Computed values

Within r2SCAN+rVV10, the magnesium indium chloride Mg3In2Cl8 (space group P63/mmc) is found to have a bulk modulus B_0 of 26 GPa.
the tungsten technetium arsenide W5TcAs12 (space group P-1) was studied in r2SCAN meta-GGA, where its energy relative to competing phases equals 41 meV atom⁻¹, its cohesive energy of the solid equals 4.55 eV/atom and its total DOS at the Fermi energy equals 0.37 per eV per atom.
Ca3Gd9Al13Si7O44N4 (space group C2) was studied in r2SCAN+U ΔSCF, scaled to measurement, where its first 4f-to-5d absorption energy E_abs of Ce(III) equals 1.85 eV.
the silver copper aluminum sulfide AgCuAl2S4 (space group I-42m) was studied in an optimally tuned hybrid with spin-orbit coupling, where its calculated band gap E_g equals 3.21 eV.
the cesium sodium fluoride CsNaF2 (space group Pnma) was studied in HSE06 hybrid DFT, where its calculated band gap E_g equals 7.99 eV.
the Hf-Sn compound HfSn3 (space group P42/mnm) was studied in GGA-PBEsol, where its shear modulus equals 31 GPa and its elastic modulus (E) equals 82 GPa.
Within the study of a defect (r2SCAN+rVV10, along one configuration coordinate), P on S's site in KAgTeS3 (space group P21/c) is found to have a HR factor of the defect of 17.0.
Within r2SCAN meta-GGA, the (2 0 -1) surface of gallium aluminum oxide GaAl3O6 (space group Pc) is found to have a surface energy γ of 1.68 J m-2.
Sr3La5Mn4Ta4O24 (space group P1) was studied in r2SCAN meta-GGA, where its magnetic moment per atom equals 0.23 μ_B/atom.
Within r2SCAN+U, CrVO4-type FeVO4 is found to have a magnetic moment per atom of 0.00 μ_B/atom.
Within HSE06+D3, the tungsten molybdenum sulfide WMo2S14 (space group C2) is found to have a calculated band gap E_g of 2.35 eV.
CsHfZrTi4GaSi9Te2 (space group Pmmm) was studied in r2SCAN+rVV10, where its average volume per atom equals 17.9 A^3/atom.